First-principles data

formula, theory, d(Nb-Br) for the reacting bond of reactant 1 [Å], Mayer bond order of the reacting Nb-Br bond in the first reactant, "q(Nb) (Hirshfeld, reactant 1) [e]", H–O interatomic distance for the bond undergoing reaction in the second reactant [Å], "H-O Mayer BO (reacting bond, reactant 2)"
gas-phase reaction NbBr5 + H2O2 → Nb(OOH)Br4 + HBr, ωB97X-D3(BJ), 2.45, 1.16, 0.61, 0.97, 0.98